Simulation summary

[HSE06@PBE] Zn₂SeTe [P3m1, no. 156], +1.5% [112̄0]/[11̄00] shear strain: calculated minimum direct energy gap = 1.171 eV; vs lab value: unstrained ZnSe0.5Te0.5 (alloy, F-43m): band gap = 2.12 eV